DFT results

BP3O6N2 in P1, (010) surface by r²SCAN (remark: may be polar) -> γ_surf 1.17 J/m2